First-principles data

formula & system & theory & remark & lg of the substrate-to-substrate uptake rate ratio, Mo(110) divided by SiOCH, T = 250 °C & lg of the substrate-to-substrate uptake rate ratio, Mo(110) divided by SiOCH, T = 350 °C \\
\hline
bare Mo(110) versus methylated amorphous SiO2 (SiOCH model) with 2.8 Si-CH3 per nm² and 1.4 OH per nm² & initial uptake of bis(ethylcyclopentadienyl)ruthenium after the inhibitor pyridine (100 Pa; a layer with a one-molecule gap in each cell wherever it stays), precursor partial pressure 10 Pa & transition-state theory on optB88-vdW//r²SCAN+rVV10 (no better than guessing on published processes) & r2SCAN+rVV10 missed its lab check on sticking probabilities; first steps on ideal surfaces, not a film's selectivity; one patch of a glass that a learned potential made; the slab may have a lower form; this approach missed its lab check on selectivity; uptake on Mo(110) may be too high; uptake on SiOCH may be too high & 10.9 & 8.3 \\